DFT results

Formula & Case & Theory & Remark & Segregation energy, E_seg, with respect to the most stable bulk site in Rh (negative for attraction) [eV] \\
\hline
intergranular titanium diffusion along the Σ3(111)[1-10] symmetrical tilt boundary in fcc rhodium & - & PBEsol & the same calculation in r2SCAN missed its lab check & -0.10 \\
Ta diffusion along the coincidence interface of Rh(111) with N-terminated TiN(111) & matched at 16:13 surface cells, rotated by 13.9°, TiN strained by -0.4% and -0.4% & RPBE & the same calculation in r2SCAN missed its lab check; an idealized interface & -0.93 \\